{"compound": "amorphous In-Ga oxide (In:Ga = 2:1)", "system": "In atom (neighbours O at 2.03, 2.12, 2.14, 2.14, 2.48 and 2.52 Å; nearest metal Ga at 3.16 Å; 2.4 Å from the defect) at interstitial H (charge +1; as a hydroxyl; nearest metals Ga at 2.4 Å, In at 2.4 Å, Ga at 2.6 Å, Ga at 2.6 Å and In at 2.8 Å)", "method": "r²SCAN ΔSCF", "remark": "not checked against measurements; a learned potential made the glass; includes a lasting rearrangement of the glass; without the cell's charged background, about 0.2 eV higher per unit of positive charge", "ΔBE(In 3d) relative to the In mean in the defect-free film [eV]": 0.24}
{"compound": "thermal (plasma-free) ALD of Mo on Mo(110), MoO2Br2 + B2H6 chemistry", "system": "doses: 10 Pa for 2 s then 100 Pa for 10 s, with 5 s purges", "method": "a mean-field microkinetic model on optB88-vdW//rev-vdW-DF2 (worse than guessing on published processes)", "remark": "this model missed its lab check; saturation is unsure, as dense layers rebuild the surface; no growth of Mo, with solid B favoured; that may be false, as this functional puts deposition too far uphill", "net number of Mo atoms deposited per unit area per cycle at 200 °C [atoms/nm²]": 0.00, "net number of Mo atoms deposited per unit area per cycle at 300 °C [atoms/nm²]": 0.00, "net number of Mo atoms deposited per unit area per cycle at 400 °C [atoms/nm²]": 0.00}
{"compound": "reaction Mo(N(CH3)2)* → Mo* + N(CH3)2* on Si-terminated hexagonal MoSi2(10-11)", "method": "optB88-vdW//rev-vdW-DF2", "remark": "the same calculation in rev-vdW-DF2 missed its lab check; the saddle has no imaginary mode on a rigid slab", "forward barrier E_a,fwd, referenced to the adsorbed reactant [eV]": 0.82}
{"compound": "(30-31) twin in TaN (WC prototype)", "method": "RPBE", "remark": "not checked against measurements; the cut leaves faces that lie above the crystal's plain ones", "separation energy [J/m²]": 3.13}
{"compound": "interstitial H2 in a-InGaZnO with In:Ga:Zn = 5:1:6", "system": "averaged over sites lining the voids", "method": "HISS + transition-state theory with r²SCAN prefactors", "remark": "a learned potential made the glass; not checked against measurements", "lg of the lowest-barrier H2 hop rate in s⁻¹ at 100 °C and charge 0": -1.6, "lg of the lowest-barrier H2 hop rate in s⁻¹ at 250 °C and charge 0": 2.5, "lg of the lowest-barrier H2 hop rate in s⁻¹ at 400 °C and charge 0": 4.7}
{"compound": "SiH2(OCH2CF3) + H channel of gas-phase SiH3(OCH2CF3) dissociation", "method": "PBE0-D3(BJ)//ωB97X-D3(BJ)", "remark": "not checked against measurements", "BDE at 0 K [eV]": 3.72}
{"compound": "V_O centre in the near-interface region of the SiO2/4H-SiC(11-20) system", "system": "0.0 Å into the amorphous SiO2 from interface 1, total charge 0, reaction: Si-Si + H2 → Si-H + H-Si", "method": "HISS", "remark": "one path at one site in one model; may include a change elsewhere in the stack; the reactants have a lower arrangement; not checked against measurements", "IS energy referenced to the separated reactants, neutral site and gas-phase H2 [eV]": 0.36}
{"compound": "outward diffusion of H at the Al-terminated γ-TiAl(110) surface", "system": "indices of the four-atom cell, 1.5 H atoms/nm², from its most stable site up to 2.15 Å deep to that on the surface, no tunneling", "method": "r²SCAN+rVV10 + harmonic transition-state theory on rescaled rev-vdW-DF2 geometries and vibrations", "remark": "not checked against measurements; the slab may have a lower magnetic state", "base-10 logarithm of the rate constant in s⁻¹ at 200 °C": 6.8, "base-10 logarithm of the rate constant in s⁻¹ at 300 °C": 7.8, "base-10 logarithm of the rate constant in s⁻¹ at 400 °C": 8.6}